DFT results

RbCuPu2Se4 (Cmcm) was studied in r2SCAN+rVV10, where its magnitude of the spin contribution to the plutonium magnetic moment in the presence of SOC equals 4.63 μB.
trigonal MnAuSn<sub>2</sub> (No. 164) was studied in r2SCAN meta-GGA, where its magnitude of the spin contribution to the manganese magnetic moment in the presence of SOC equals 3.92 μB.
tetragonal Ti<sub>2</sub>MnCoIr<sub>2</sub>Ga<sub>2</sub> (No. 115) was studied in r2SCAN meta-GGA, where its magnitude of the spin contribution to the manganese magnetic moment in the presence of SOC equals 3.58 μB, its magnitude of the spin contribution to the cobalt magnetic moment in the presence of SOC equals 1.64 μB and its total spin magnetic moment with spin-orbit coupling equals 1.81 μB per formula unit.
ZnCoI4 (I41/a) was studied in r2SCAN+U+rVV10, where its magnitude of the spin contribution to the cobalt magnetic moment in the presence of SOC equals 2.58 μB.
cubic TiFe<sub>4</sub>Sn (No. 216) was studied in r2SCAN meta-GGA, where its magnitude of the spin contribution to the titanium magnetic moment in the presence of SOC equals 1.22 μB, its magnitude of the spin contribution to the iron magnetic moment in the presence of SOC equals 2.55 μB and its total spin magnetic moment with spin-orbit coupling equals 8.15 μB per formula unit.
Within r2SCAN meta-GGA, Mn2AuN (P63/mmc) is found to have a magnitude of the spin contribution to the manganese magnetic moment in the presence of SOC of 3.42 μB.
Within r2SCAN+U+rVV10, FeW2Cl10 (C2/c) is found to have a magnitude of the spin contribution to the iron magnetic moment in the presence of SOC of 3.56 μB.
Ba2LaUS6 (P21/c) was studied in r2SCAN+rVV10, where its magnitude of the spin contribution to the uranium magnetic moment in the presence of SOC equals 1.07 μB.
Within r2SCAN+rVV10, trigonal PbCm<sub>2</sub>Br<sub>2</sub> (No. 164) is found to have a Cm-site μ<sub>spin</sub> magnitude (incl. SO coupling) of 6.69 μB.
orthorhombic Co<sub>5</sub>NiPt<sub>6</sub> (No. 71) was studied in r2SCAN meta-GGA, where its magnitude of the spin contribution to the cobalt magnetic moment in the presence of SOC equals 2.21 μB, its magnitude of the spin contribution to the nickel magnetic moment in the presence of SOC equals 0.98 μB, its magnitude of the spin contribution to the platinum magnetic moment in the presence of SOC equals 0.39 μB and its total spin magnetic moment with spin-orbit coupling equals 13.64 μB per formula unit.
rhombohedral VW<sub>4</sub>Se<sub>10</sub> (No. 160) was studied in r2SCAN+rVV10, where its magnitude of the spin contribution to the vanadium magnetic moment in the presence of SOC equals 1.01 μB and its total spin magnetic moment with spin-orbit coupling equals 0.98 μB per formula unit.
La2CrNpS6 (P21/c) was studied in r2SCAN meta-GGA, where its magnitude of the spin contribution to the chromium magnetic moment in the presence of SOC equals 2.90 μB, its magnitude of the spin contribution to the neptunium magnetic moment in the presence of SOC equals 3.32 μB and its total spin magnetic moment with spin-orbit coupling equals 6.87 μB per formula unit.